Q: What does r²SCAN give for Cu4Hg2SiGeS8 (Amm2)?
A: The formation energy per atom is -0.44 eV atom⁻¹.

Task: estimate the rigid-ion Morse (force field) result for Ba<sub>2</sub>Sc<sub>2</sub>O<sub>5</sub> (#12).
Answer: K<sub>0</sub> 81 GPa

Q: What does r2SCAN+D3(BJ) give for CH<sub>3</sub>N<sub>3</sub>O<sub>2</sub>Se (#2) (under an applied pressure of 4 GPa) (remark: without LO-TO splitting)?
A: The highest phonon wavenumber at q = 0 (without LO–TO splitting) is 3218 cm-1.

Task: estimate the LDA (VWN) result for ordered In<sub>0.5</sub>Al<sub>0.5</sub>P<sub>0.5</sub>As<sub>0.5</sub> (#109).
Answer: calculated E<sub>gap</sub> 0.00 eV